Calculated properties

crystal & space group & case & theory & remark & surface energy [J/m²] \\
\hline
Cu2HgSnTeSe3 & Cm & (100) surface & r2SCAN+rVV10 & - & 0.47 \\
Ba2Ge2Te5 & Pna21 & (010) surface & r2SCAN+rVV10 & - & 0.46 \\
HfGa2 & I4_1/amd & (1 1 4) facet & r²SCAN & - & 1.44 \\
MgCdSi2P4 & I-4 & (103) surface & r²SCAN & - & 0.99 \\
Hf4Al2CN & P-3m1 & (10-11) surface & r²SCAN & - & 2.06 \\
MgAg6Al3 & P2_1/m & (1 0 1) facet & r²SCAN & - & 0.86 \\
eta2-CuAl & C2/m & (3 1 -3) facet & r²SCAN & - & 1.41 \\
CrSi8As7S8 & P1 & (0 1 -1) facet & r2SCAN+rVV10 & - & 0.23 \\
Sc6Mg2N & Fm-3m & (1 1 1) facet & r²SCAN & - & 1.28 \\
Hg2Cd2ZnSe5 & I-4m2 & (001) surface & r²SCAN & - & 0.14 \\
In2SiSe & I-42d & (1 0 1) facet & r²SCAN & - & 0.67 \\
ZnIn4P4S & R3m & (11-23) surface & r²SCAN & may be polar & 0.81 \\
HoRhO3 & Pnma & (0 1 0) facet & r²SCAN & may be polar & 2.18 \\
In5As3Se3 & Pmm2 & (110) surface & r²SCAN & - & 0.57 \\
CaNi3Al2 & P6/mmm & (10-10) facet, spin-paired calculation & r²SCAN & - & 1.61 \\
Sr2SiS4 & P21/m & (10-1) surface & r²SCAN & - & 0.32 \\
V4GaAlN2 & P-6m2 & (0001) facet & r²SCAN & - & 2.47 \\
UFeB4 & Pbam & (0 0 1) facet & r2SCAN+rVV10 & - & 3.07 \\
Cs3TeF & Pm-3m & (221) surface & r2SCAN+rVV10 & - & 0.35 \\
La2ScSi2 & P4/mbm & (2 0 1) facet & r2SCAN+rVV10 & - & 1.27 \\
ScRhAl & Pnma & (112) surface & r²SCAN & - & 1.58 \\
CrCd4In7Sn4As16 & I-4 & (1 0 3) facet & r2SCAN+rVV10 & - & 0.78 \\
RbAu3Ga2 & Pnma & (1 1 1) facet & r²SCAN & - & 0.62 \\
NaIrSe2 & R-3m & (10-17) facet & r2SCAN+rVV10 & - & 0.78 \\
MgB7 & Imma & (010) surface & r2SCAN+rVV10 & - & 2.24 \\
In2SnBr6 & R3 & (20-25) facet & r2SCAN+rVV10 & - & 0.24 \\
HfW2O8 & P2/c & (0 1 1) facet & r²SCAN & perhaps lowered by a distortion & 0.40 \\
Cu5Au7 & C2/m & (4 0 -1) facet & r²SCAN & - & 1.05 \\
AgZn3InS5 & P2_1 & (1 0 -3) facet & r²SCAN & - & 0.38 \\
Ca2MnGe2O7 & P-42_1m & (2 0 1) facet & r²SCAN & - & 0.89 \\
Pb15MgTe16 & Im-3m & (1 1 0) facet & r²SCAN & - & 0.30 \\
Ta5Mo & P4/mmm & (102) surface & LDA & - & 2.98 \\